Task: estimate the HSE06 result for InGe$_{2}$SbTe$_{5}$ [P3m1, trigonal].
Answer: calculated band gap 0.32 eV

Task: estimate the EAM (force field) result for Fe$_{2}$Pt$_{3}$Ni$_{3}$ [P4mm, tetragonal].
Answer: bulk modulus 187 GPa

Q: What does rev-vdW-DF2 give for HgSnS$_{2}$ [P$\bar{6}$m2, hexagonal] (at the lattice parameters of CdSnS$_{2}$) (remark: doubtful: the gap is so narrow that the bands may be crossed or inverted)?
A: The calculated band gap is 0.02 eV.

Q: What does Tersoff (force field) give for zinc-blende SiGe [F-43m] (-1.5% biaxial strain in the (001) plane)?
A: The volume is 20.9 Å³ per atom.

Task: estimate the PBEsol result for cubic Mn$_{3}$Ga [Fm$\bar{3}$m, cubic] (FM ordering).
Answer: calculated band gap 0.00 eV
When Mn3Ga (tetragonal DO22, I4/mmm) is measured, the band gap is 0 eV (a metal, no gap).

Q: What does PBE give for OsTcO$_{6}$ [P4/mmm, tetragonal] (+1.5% uniaxial strain parallel to [001])?
A: The density of states within about 0.2 eV of the Fermi level is 0.304 states/eV per atom.

Q: What does MACE-MPA-0 (machine-learned potential) give for PbTiO$_{2}$Se [P4/mmm, tetragonal] (at the lattice parameters of PbTiO$_{2}$S)?
A: The elastic constant C44 is 25.85 GPa, the Poisson's ratio (Hill average) is 0.310, the longitudinal speed of sound in a polycrystal is 5.244 km/s, the transverse speed of sound in a polycrystal is 2.752 km/s and the elastic Debye temperature is 366.4 K.

Task: estimate the SevenNet-0 (machine-learned potential) result for SrPbTe$_{2}$ [R$\bar{3}$m, rhombohedral].
Answer: volume 36.9 Å³ per atom